DFT results

| Compound | Theory | Remark | Base-10 logarithm of the limiting high-pressure rate constant k∞ in cm³ molecule⁻¹ s⁻¹ at 100 °C | Base-10 logarithm of the limiting high-pressure rate constant k∞ in cm³ molecule⁻¹ s⁻¹ at 200 °C | Base-10 logarithm of the limiting high-pressure rate constant k∞ in cm³ molecule⁻¹ s⁻¹ at 300 °C | Base-10 logarithm of the limiting high-pressure rate constant k∞ in cm³ molecule⁻¹ s⁻¹ at 400 °C |
|---|---|---|---|---|---|---|
| gas-phase conversion of Mo(OH)Cl4 to Mo(OH)2Cl3 via protonolysis by H2O with release of HCl | transition-state theory with Eckart tunneling on PW6B95-D3(BJ)//ωB97X-D3(BJ) | the same calculation in ωB97M-V missed its lab check on rates | -16.1 | -15.6 | -15.3 | -15.0 |